First-principles data

| Compound | Space group | System | Method | Electron affinity [eV] |
|---|---|---|---|---|
| Cu2SiS3(010) | Fdd2 | 5.5 Å slab | DFT (r2SCAN) | 5.42 |
| In2V2O7(110) | C2/m | 15.4 Å slab | vdW-DF-cx | 5.45 |